First-principles data

DFT-r2SCAN predicts that ThRa2O4 [Pbam] has a ΔE_f of -3.27 eV/atom.
DFT-r2SCAN predicts that BaGeSi3O9 [Ama2] has a ΔE_f of -2.83 eV/atom.
DFT-PBE gives RuLa2 [I4/mcm] a ΔE_f of -0.16 eV/atom.
r2SCAN+rVV10 predicts that CsSnF3 [R3m] has a ΔE_f of -2.70 eV/atom.